Calculations on Pd$_{6}$Ga$_{2}$B in Fm$\bar{3}$m, No. 225 with PBEsol yield a volume of 14 Å³ per atom.
With r²SCAN, we obtain for the (120) facet of Y$_{2}$TeO$_{6}$ in P2$_{1}$2$_{1}$2$_{1}$, No. 19 an ionization potential of 6.2 eV.
With a learned potential, on slabs that it relaxed and DFT didn't, we obtain for Nb5Tl2Te2 in P4/mmm a mean surface energy of the equilibrium shape, from slabs that a learned potential relaxed and DFT didn't of 0.71 J/m², a share of the equilibrium shape on its main form of face, from slabs that a learned potential relaxed and DFT didn't of 61 %, a flatness of the equilibrium shape, from slabs that a learned potential relaxed and DFT didn't of 3.02, an elongation of the equilibrium shape, from slabs that a learned potential relaxed and DFT didn't of 1 and a sphericity of the equilibrium shape, from slabs that a learned potential relaxed and DFT didn't of 0.73.
With r²SCAN, we obtain for Ni(C$_{4}$H$_{6}$N$_{8}$)(N$_{3}$)$_{2}$ in P$\bar{1}$, No. 2 a shear modulus of 7 GPa and a Young's modulus of 18 GPa.
Calculations on wurtzite CdS in P63mc with HSE06+D3 yield a net magnetic moment of 0.0 μB per atom.
With a calculation of effective masses (r2SCAN on HSE06's structure, without spin-orbit coupling), we obtain for ZnSiN2 in P3m1 a density-of-states mass of the electrons of 0.27 mₑ, a density-of-states mass of the holes of 4.14 mₑ, a mean hole mass of 1.40 mₑ, an electrons' least distance to the next band, among the states near their edge of 3.21 eV, an electron mass in the lightest direction of 0.27 mₑ and an electron mass in the heaviest direction of 0.30 mₑ.
With r²SCAN, we obtain for Sr3B2N4 in P212121 a calculated band gap of 3.3 eV.
With r2SCAN+D4, we obtain for GaGe$_{2}$Si$_{15}$Te$_{2}$ in Cmc2$_{1}$, No. 36 a formation energy of 0.0 eV per atom.
With r²SCAN, we obtain for MgTaRu2 in Fm-3m a net magnetic moment of 0.0 μB per atom.
With r²SCAN, we obtain for the (100) surface of KTiW3Si8N16 in Amm2 a surface energy of 0.3 J/m².
Calculations on CsTa5W4Si18N36 in P-6 with PBEsol yield a volume of 13 Å³ per atom.
Calculations on NiTi$_{11}$O$_{24}$ in Cmmm, No. 65 with r2SCAN+U yield a formation energy of -3.1 eV per atom.
Calculations on FeAl$_{4}$ in C2/c, No. 15 with r²SCAN yield a calculated band gap of 0.0 eV.
Calculations on the (12-32) surface of CsNO3 in R3m with r2SCAN+rVV10 yield a surface energy of 0.3 J/m².
Measurements on CaCrO4 (I41/amd) find a density of 3.142 g/cm³ (chromatite, from unit cell). With r2SCAN+rVV10, we obtain for CaCrO4 in I41/amd a density of 3.22 g/cm³, an energy above competing phases of -167 meV/atom and a cohesive energy of 5.46 eV/atom.
With r2SCAN+rVV10, we obtain for the (011) surface of PrOs2 in Ama2 a surface energy of 2.0 J/m².